TmYPd(001) (space group Pnma) by r2SCAN → surface energy 1.11 J/m2
LuAM (Lu4Al2O9) (space group P21/c), cobalt interstitial defect by r2SCAN → binding energy of one added Co atom -3.64 eV, volume that one added Co atom takes up 7.1 Å³, change of the cell's net moment with one Co atom added 1 μB
gallium monobromide (GaBr) (space group Cmcm) by optB86b-vdW → density 4.57 g/cm³, energy above competing phases -16 meV/atom
NaGaP (space group C2/m) by HSE06 → computed band gap 0.72 eV
ScNbN2 (space group P4/mmm) by r2SCAN+rVV10 → shear modulus 177 GPa, Young's modulus 437 GPa
K8Pb3MgCl16 (space group C2/m) by r2SCAN+rVV10 → energy of formation -2.02 eV/atom
C49 titanium disilicide by RPBE → adsorption energy of H by RPBE -0.14 eV, adsorption energy of OH by RPBE -0.754 eV, adsorption energy of H less that of OH by RPBE 0.62 eV
ZrNbO4F (space group Cc) by r2SCAN → net moment 0.00 μB/atom
PrRhSi2(101) (space group Cmcm) by r2SCAN → work function 4.08 eV
calcite-type gallium orthoborate by HSE06 with spin-orbit coupling → computed band gap 6.25 eV
Sr3In2O6(101) (space group I4/mmm) by r2SCAN → surface energy 0.77 J/m2
Sc2Zr(20-1) (space group C2/m), slab: large by r2SCAN → adsorption energy of O by r2SCAN -3.99 eV
Fe7Co(110) (space group Im-3m) by RPBE → adsorption energy of O by RPBE -0.67 eV, adsorption energy of C by RPBE 1.26 eV, adsorption energy of C less that of O by RPBE 1.928 eV
AlGeP (space group Imm2), (100) surface, another cut by r2SCAN+rVV10 (remark: may be polar) → surface energy 1.09 J/m2
Ba3Sn5(111) (space group Cmcm) by the study of adsorption in HSE06+D4 (starting from r2SCAN's structures) → adsorption energy of H by HSE06+D4 -0.12 eV, adsorption energy of CO by HSE06+D4 -0.46 eV, adsorption energy of H less that of CO by HSE06+D4 0.34 eV
Mg4Ti5NbO16 (space group P1) by r2SCAN → shear modulus 65 GPa, Young's modulus 167 GPa
SrMg6In2 (space group P4/mmm), (112) surface by RPBE → adsorption energy of N by RPBE -0.34 eV
ZnRuO4 (space group Cmmm) by a learned potential, on slabs that it relaxed and DFT didn't → mean surface energy of the equilibrium shape, from slabs that a learned potential relaxed and DFT didn't 0.89 J/m², share of the equilibrium shape on its main form of face, from slabs that a learned potential relaxed and DFT didn't 37.7 %, flatness of the equilibrium shape, from slabs that a learned potential relaxed and DFT didn't 1.2, elongation of the equilibrium shape, from slabs that a learned potential relaxed and DFT didn't 1.2, sphericity of the equilibrium shape, from slabs that a learned potential relaxed and DFT didn't 0.94
WAs2Te2O10 (space group C2/c) by r2SCAN+rVV10 → net moment 0.00 μB/atom
AcHgBi2 (space group P4/nmm) by r2SCAN+rVV10 → volume 31.0 Å³/atom
CeRu3B2(11-21) (space group P6/mmm) by r2SCAN → surface energy 2.17 J/m2
SrBiO3 (space group P21/c) by HSE06 → computed least direct gap 2.26 eV, density 7.45 g/cm³, energy above competing phases 11 meV/atom
ordered Mg0.5Zn0.5O (space group Pna21) by HSE06 → net moment 0.00 μB/atom
BaIrIn2 (space group Cmcm) by r2SCAN → net moment 0.00 μB/atom
yttrium dichloride (YCl2) (space group R3m) by r2SCAN+D4 → density 3.42 g/cm³, energy above competing phases 30 meV/atom
Sr3GeS4 (space group Pmn21) by the study of doping limits (r2SCAN+rVV10, against HSE06's band edges) → n-type doping limit below the conduction-band bottom 1.38 eV, p-type doping limit above the valence-band top 0.28 eV, higher doping limit 1.38 eV
dysprosium sesquiselenide (Dy2Se3) (space group Fddd) by r2SCAN → energy of formation -2.20 eV/atom; vs experiment: Dy2Se3 (phase not stated): formation enthalpy = -964 kJ/mol (direct synthesis calorimetry)
B1 cerium(III) nitride by r2SCAN (remark: the magnetic order is undecided) → largest atomic moment 0.60 μB, magnetisation 0.25 T, size of the spin polarisation at Fermi level 66 %, lead of parallel spins over the best other order 2.7 meV per magnetic atom
LaIr2Ge2 (space group P4/nmm) by r2SCAN+rVV10 → bulk modulus 168 GPa
Rh5Pt2(105) (space group I4/mmm) by r2SCAN → surface energy 2.22 J/m2
CePdSn (space group P-62m) by r2SCAN → density 8.66 g/cm³, energy above competing phases -85 meV/atom, cohesive energy 4.71 eV/atom, states at Fermi level 0.31 per eV per atom
AgNb31N32 (space group Pm-3m) by r2SCAN → density 8.27 g/cm³, energy above competing phases 264 meV/atom, cohesive energy 6.58 eV/atom, states at Fermi level 0.48 per eV per atom